- orthorhombic Ca2MgP2 in Cmc21: DFT-r2SCAN number of electrons in occupied 3p states per P atom 5.0, centroid of the occupied P 3p PDOS (E_VBM = 0) -1.45 eV
- triclinic C8H7CoN3O2S2 in P-1: r²SCAN+rVV10 number of electrons in occupied 3d states per Co atom 7.3, centroid of the occupied Co 3d PDOS (E_VBM = 0) -2.21 eV, number of electrons in occupied 2p states per C atom 2.5, centroid of the occupied C 2p PDOS (E_VBM = 0) -6.00 eV, number of electrons in occupied 2p states per O atom 4.3, centroid of the occupied O 2p PDOS (E_VBM = 0) -5.19 eV
- CsRb3Zn2H8 in P-3m1: DFT-r2SCAN number of electrons in occupied 1s states per H atom 1.6, centroid of the occupied H 1s PDOS (E_VBM = 0) -1.21 eV
- eta-AuSn4 in Ccce: DFT-r2SCAN number of electrons in occupied 5d states per Au atom 9.5, mean energy of the filled gold 5d states measured from the Fermi level -5.47 eV, number of electrons in occupied 5s states per Sn atom 1.6, mean energy of the filled tin 5s states measured from the Fermi level -6.91 eV, number of electrons in occupied 5p states per Sn atom 2.4, mean energy of the filled tin 5p states measured from the Fermi level -3.42 eV